{"formula": "Ti4S5", "sg": "P63/mmc, hexagonal", "xc": "r²SCAN+rVV10", "remark": "the magnetic order is undecided", "total magnetic moment per atom [μB/atom]": 0.0}
{"formula": "GeBi4Br2", "sg": "R-3m, rhombohedral", "xc": "r²SCAN+D4", "total magnetic moment per atom [μB/atom]": 0.0}